DFT results

Within r2SCAN meta-GGA, GeSi2N4 (#147) is found to have a net magnetic moment μ of 0.00 μB/atom.

Ag2Zn2O5 (#14) was studied in r2SCAN meta-GGA, where its density equals 6.44 g/cm³, its formation energy ΔE_cp relative to the most competing phases equals 63 meV/atom and its crystal binding energy relative to isolated atoms equals 3.28 eV atom⁻¹.

Within HSE06 hybrid DFT, O3-NaCoO2 (#166) is found to have a calculated direct gap E_g^dir of 4.23 eV.

NiBTe3 (P-31c) was studied in r2SCAN+rVV10, where its density equals 6.91 g/cm³, its formation energy ΔE_cp relative to the most competing phases equals 70 meV/atom, its crystal binding energy relative to isolated atoms equals 3.82 eV atom⁻¹ and its DOS(E_F) equals 0.29 per eV per atom.